r2SCAN+rVV10 predicts that a surface N atom (bonded to 5 Ti, and to Si of the adsorbate; 0.2 Å above the adsorbate-free surface's top heavy atom) beside the adsorbed product of the step SiH2(NEt2)2 → SiH2(NEt2)* + NEt2* on clean (100) surface of TiN (adsorbed at a surface density of 0.86 × 10¹⁴ per cm²) (remark: the program warned about the relaxation's electronic state; the product may have lower forms) has a shortest N–Ti bond length of 2.23 Å, a maximum N–Ti bond length of 2.28 Å and a nitrogen–silicon bond distance to the adsorbate of 1.70 Å.